Calculated properties

| Compound | Space group | System | Functional | Remark | Result |
|---|---|---|---|---|---|
| columbite-type NiV$_2$O$_6$ | - | - | r2SCAN+U | the magnetic order is undecided | site magnetic moment (max.) 1.67 μB; saturation magnetisation μ_0M_s 0.26 T; energy advantage of parallel spin alignment over the best alternative arrangement 0.0 meV per magnetic atom |
| AlSiSe$_3$ | P-31m | - | r2SCAN+rVV10 | - | bulk elastic modulus 37 GPa |
| Cu$_2$InAlTeS$_3$ | P1 | - | r2SCAN meta-GGA | - | κ$_{lat}$ along the a axis at room temperature from the phonon Boltzmann equation in r2SCAN 5.01 W/m·K; component of the lattice thermal conductivity tensor along b at room temperature (DFT-r2SCAN, BTE) 5.12 W/m·K; lattice thermal conductivity along the c axis at room temperature (BTE, r2SCAN) 4.79 W/m·K; phonon mean free path at 50% cumulative lattice thermal conductivity at room temperature (BTE, r2SCAN) 140.4 nm; isotopically pure average lattice thermal conductivity at room temperature (r2SCAN, BTE) 5.07 W/m·K; Γ$_{4ph}$/Γ$_{total}$ of heat-carrying phonons at room temperature (r2SCAN, BTE) 13.5 % |
| ZnInGeAs$_3$(010) surface | Cm | - | r2SCAN meta-GGA | - | surface energy σ 0.60 J/m² |
| BaSi$_2$O$_5$ | Cmce | - | r2SCAN meta-GGA | - | calculated band gap 4.87 eV |
| Ba$_3$ZnGa | Cmcm | - | r2SCAN meta-GGA | - | λ⟨ω²⟩ (r2SCAN, with any SOC correction) 26 meV²; r2SCAN logarithmically averaged phonon energy ħω_log, with the spin-orbit coupling correction if any 7.3 meV |
| CuZn2AlS4 | I-4 | - | HSE06 hybrid DFT | - | mean atomic volume 19.3 Å3/atom |
| LaGe | Cmcm | spin-orbit: if heavy | r2SCAN meta-GGA | - | ρ$_{ph}$(300 K) along the best-conducting direction (r2SCAN, SOC-corrected where applicable) 46.03 micro-ohm cm; resistivity along the most resistive direction divided by that along the least resistive (r²SCAN, any spin-orbit correction included) 3.40; ρ$_{ph}$(77 K) from Ziman's formula (r2SCAN, with any SOC correction) 14.09 micro-ohm cm; temperature coefficient of the phonon-limited resistivity at room temperature (r2SCAN, with any spin-orbit correction) 0.348 % per K; electron Drude lifetime τ$_D$ at room temperature from r2SCAN, with spin–orbit correction if any 6.8 fs; plasma frequency ω$_p$ (r²SCAN, with any spin-orbit correction) 3.14 eV |